Simulation summary

[GFN1-xTB (tight binding)] rock-salt BN: energy relative to the P63/mmc structure = 1696 meV/atom